Calculated properties

1. gallium nitride, Li(Ga)–Be(i) pair, charge +1, spin 1/2, about Cs symmetry, nucleus: Ga with 4 N at 1.94 to 1.95 Å, 3.49 Å from the atom with the most spin: r2SCAN on HSE06 geometries ⁶⁹Ga quadrupolar coupling constant C_Q -1.94 MHz, Voronoi atomic spin population ρ -0.002 electrons
2. β-gallium(III) oxide [No. 12], Mg(Ga)–Zn(Ga) pair, charge 0, spin 1, on the Ga site with 4 O at a mean 1.84 Å and the Ga site with 6 O at a mean 2.00 Å, about C1 symmetry, nucleus: Ga with 4 O at 1.81 to 1.89 Å, 1.89 Å from the atom with the most spin: DD-PBE0 on HSE06 geometries (remark: the ground state is unsure) ⁶⁹Ga quadrupolar coupling constant C_Q 27.8 MHz, Voronoi atomic spin population ρ -0.006 electrons